crystal & symmetry & theory & formation energy per atom [eV per atom] \\
\hline
orthorhombic Zn$_5$Li & Cmmm & DFT-r2SCAN & -0.09 \\